Simulation summary

monoclinic Sc<sub>2</sub>TaNbO<sub>8</sub> [P2], superlattice with a 1 + 1 repeat by DFT (LDA) -> calculated band gap 3.83 eV
GaSe, two-dimensional crystal by DFT (LDA) -> calculated band gap 2.17 eV
hexagonal AlBNAs [P-6m2] by r2SCAN+D3(BJ) (remark: doubtful: so small a gap may close between the k-points) -> calculated band gap 0.03 eV
HfNbO4 [P21] by DFT-r2SCAN -> calculated band gap 0.00 eV
WTe2, sheet, two layers, parallel, Te over a hollow by DFT-HSE06 -> calculated band gap 1.54 eV
anti-Ruddlesden–Popper Ca<sub>4</sub>As<sub>2</sub>O [I4/mmm] by DFT-PBE -> calculated band gap 1.15 eV
orthorhombic NiB [Cmcm] by DFT-PBEsol -> calculated band gap 0.00 eV [experimental value: band gap = 0 eV (metallic, no gap)]
CuAu-ordered Ga<sub>2</sub>AsP, superlattice with a 1 + 1 repeat by GW (G₀W₀@PBE) -> calculated band gap 1.73 eV [experimental value: GaP0.5As0.5 (alloy, F-43m): band gap = 2.05 eV]